Computed values

surface reaction CH2NC(ads) + O(ads) → CHNC(ads) + OH(ads) on Ni(111) by rev-vdW-DF2 (remark: not checked against measurements) -> ΔrE for separately adsorbed species 0.37 eV
amorphous SiO2 with 4.1×10¹⁴ OH/cm², reaction [C7H17NO2Si]H* + Ru(EtCp)2 → [C7H17NO2Si]Ru(EtCp)* + EtCpH (Ru(EtCp)2 = bis(ethylcyclopentadienyl)ruthenium) at a full inhibitor layer of (3-aminopropyl)triethoxysilane (bound by APTES + H* → SiC7H18NO2* + C2H6O; 1.4 per nm²), 1.45 nm² cell by rev-vdW-DF2//r2SCAN+rVV10 (remark: not checked against measurements; one patch of a glass that a learned potential made; the separated products may be too high; the slab has a lower form) -> energy of the separated products relative to the separated reactants 2.44 eV
elementary step AlF2* + * → AlF* + F* on W(110) by rev-vdW-DF2 (remark: this method puts whole depositions too far uphill) -> ΔrE for separately adsorbed species 0.24 eV
amorphous Si44N62H26 (a model of SiN:H at 20 at.% H concentration), reaction Si-H + H2O → Si-OH + H2 of one molecule with one Si-H bond, at one 1.48 Å bond picked for a low transition state, with the attacked Si bonded to 1 H and 3 N, and the leaving H to 1 Si by PBE0-D3(BJ) on r2SCAN+rVV10 geometries (remark: the same calculation in r2SCAN+rVV10 missed its lab check on reaction energies; the glass is a bond-switching model) -> E_products − E_reactants (free molecule and empty glass as reactants, byproduct removed to the gas phase) -1.10 eV
the reaction AlH3Cl* → AlH2Cl* + H* on Al-terminated γ-TiAl(110) by rev-vdW-DF2 (remark: this method puts whole depositions too far uphill; a bond is so stretched that an adsorbate may be little more than its pieces) -> ΔrE for separately adsorbed species -0.30 eV
pristine (100) surface of TiN, reaction ZnEt2 → C4H9Zn* + H* (by C-H scission, with the H going to the surface's N; ZnEt2 = diethylzinc), 1.16 nm² cell by RPBE//r2SCAN+rVV10 (remark: not checked against measurements; the product is barely a minimum) -> energy change of reaction from isolated reactants to adsorbed products 1.87 eV
reaction Ru(C2H5)Cp(CO)2* + O* → Ru(C2H4)Cp(CO)2* + OH* on Ru(0001) by r2SCAN+rVV10//rev-vdW-DF2 (remark: this method puts whole depositions too far uphill) -> ΔrE for separately adsorbed species -0.86 eV
reaction Ta(Cp)* → Ta(cyclo[CCHCHCHCH])* + H* on Si-terminated TaSi2(10-12) by rev-vdW-DF2 (remark: this method puts whole depositions too far uphill) -> ΔrE for separately adsorbed species 0.22 eV
Al(CH3)2* dissociation into Al(CH3)* and CH3* on Mo(321) by optB88-vdW//rev-vdW-DF2 (remark: this method puts whole depositions too far uphill) -> ΔrE for separately adsorbed species -0.62 eV
elementary step TiCl4* + SiCl3* → TiCl3* + SiCl4* on Si-terminated C54-TiSi2(111) by r2SCAN+rVV10//rev-vdW-DF2 (remark: this method puts whole depositions too far uphill) -> ΔrE for separately adsorbed species 0.53 eV
hydroxylated (0001) surface of α-Al2O3 with a bridging OH density of 15.3 nm⁻², reaction O-H* + O-AlMeCl* → (O)2AlCl* + CH4 (later ligand exchange; following O-H* + AlMe2Cl → O-AlMeCl* + CH4; the grafted Al is bonded to one O and two OH of the surface), 1.37 nm² cell by rev-vdW-DF2//r2SCAN+rVV10 (remark: not checked against measurements) -> ΔE_rxn (separated products) -1.28 eV, ΔE_rxn (adsorbed products, before desorption) -1.45 eV, energy cost of desorbing the gaseous product from the surface 0.17 eV
H/4H-SiC(0001) (one H on every first-layer Si), reaction Si-H* + MoOCl4 → Si-MoOCl3* + HCl, 0.98 nm² cell by rev-vdW-DF2//r2SCAN+rVV10 (remark: not checked against measurements; on the hexagonally stacked one of this polytype's two terraces; the product isn't quite the equation's) -> energy of the separated products relative to the separated reactants 1.75 eV
amorphous MoO3 with an OH density of 4.1 nm⁻², as a model of native Mo oxide, reaction O-H* + SiMe3(NMe2) → O-SiMe3* + HNMe2 (SiMe3(NMe2) = (dimethylamino)trimethylsilane), 1.46 nm² cell by optB88-vdW//r2SCAN+rVV10 (remark: not checked against measurements; one patch of a glass that a learned potential made) -> energy of the separated products relative to the separated reactants -1.09 eV
hydrogen-passivated (2×1) reconstruction of the silicon (001) surface, outside the reaction site, reaction BH2* + H* → BH* + H2(g) (elimination from an adsorbed fragment; the group's H leaves with the other site's H) at neighbouring atoms of two dimers in one row (Ge-BH2 and Ge-H), 2.36 nm² cell by rev-vdW-DF2//r2SCAN+rVV10 (remark: not checked against measurements; other bonds change too; the path's product lies well above the lowest; the surface rearranged as it relaxed) -> ΔE_rxn (separated products) 1.72 eV, ΔE_rxn (adsorbed products, before desorption) 1.66 eV, energy cost of desorbing the gaseous product from the surface 0.06 eV
reaction Al(CH3CH(CH2)CH3)(Cp)* → Al(CH3CH(CH2)CH3)* + (Cp)* on Al-terminated RuAl(100) by r2SCAN+rVV10//rev-vdW-DF2 (remark: this method puts whole depositions too far uphill) -> ΔrE for separately adsorbed species 0.61 eV
elementary step CCH2CHC* + * → CCHCHC* + H* on Ir(211) by RPBE//rev-vdW-DF2 (remark: not checked against measurements) -> ΔrE for separately adsorbed species -0.19 eV
a-InGaZnO4 surface, OH coverage 6.9 nm⁻², reaction O-H* + O-SiH(NMe2)2* → (O)2SiH(NMe2)* + HNMe2 (later ligand exchange; following O-H* + SiH(NMe2)3 → O-SiH(NMe2)2* + HNMe2; the grafted Si is bonded to one O of the surface), 1.16 nm² cell by r2SCAN+rVV10 (remark: not checked against measurements; one patch of a glass that a learned potential made) -> ΔE_rxn (separated products, best site found) 0.23 eV
clean bixbyite In2O3(111) surface, etch step HCl(g) → Cl (on 2 In) + H (on 1 O) (HCl splitting its H-Cl bond, starting over In and O), 1.78 nm² cell by r2SCAN+rVV10 (remark: not checked against measurements) -> E(product) − E(separated reactants) -2.80 eV
transfer of the cyclopentadienyl ring from adsorbed CpAl(N(CH3)2)2 to the Al/Co-terminated CoAl(110) surface to leave adsorbed Al(N(CH3)2)2 by RPBE//rev-vdW-DF2 (remark: this method puts whole depositions too far uphill; the program warned about an electronic state) -> ΔrE for separately adsorbed species -0.27 eV
elementary step CH3* + * → CH2* + H* on Cu(111) by optB88-vdW//rev-vdW-DF2 (remark: not checked against measurements) -> ΔrE for separately adsorbed species 0.83 eV
dissociation of adsorbed CH3CHCH2 into CH3CCH2* and H* on Al-terminated θ-CuAl2(001) by rev-vdW-DF2 (remark: not checked against measurements) -> ΔrE for separately adsorbed species 0.14 eV
the reaction SiCl* → Cl* + Si* on Rh(111) by optB88-vdW//rev-vdW-DF2 (remark: not checked against measurements) -> ΔrE for separately adsorbed species 0.11 eV
CH3(ads) → CH2(ads) + H(ads) on Si-terminated RhSi(011) (MnP type, axes b < a < c) by optB88-vdW//rev-vdW-DF2 (remark: not checked against measurements) -> ΔrE for separately adsorbed species 0.81 eV
NiCl2(a) + H(a) → NiCl(a) + HCl(a) on NiSi2(111) (Si-terminated) by optB88-vdW//rev-vdW-DF2 (remark: this method puts whole depositions too far uphill) -> ΔrE for separately adsorbed species 0.62 eV